[optB86b-vdW] CaBiSeS (space group No. 160): density of states within about 0.2 eV of the Fermi level = 0.586 states/eV per atom, mean Fermi velocity = 4.047 10⁵ m/s
[LDA] InB3N2Sb2 (space group Pmm2): density of states within about 0.2 eV of the Fermi level = 0.135 states/eV per atom
[PBEsol] CaRuC (space group No. 129), external pressure of 6 GPa: density of states within about 0.2 eV of the Fermi level = 0.523 states/eV per atom
[LDA] HfIr (space group No. 221), with the lattice vectors of TiIr: density of states within about 0.2 eV of the Fermi level = 0.769 states/eV per atom, mean Fermi velocity = 6.924 10⁵ m/s